Simulation summary

r²SCAN+rVV10 predicts that Ba3Cd2Sb4 [C2/m] has a field gradient Vzz (Cd) of 3.14 ×10²¹ V/m² and a field gradient's asymmetry (Cd) of 0.85.